Compound  Symmetry  Functional  a-axis thermal pressure coefficient at 300 K [MPa/K]  Compressive thermal stress along b per unit temperature rise in a fixed cell at 300 K [MPa/K]  Thermal pressure coefficient along the c axis at 300 K [MPa/K]
Ba2MgGe2O7  P-42_1m  DFT (r2SCAN)  1.9  1.9  2.1
Ag2HgGeS4  I-42m  DFT (r2SCAN)  0.84  0.84  0.94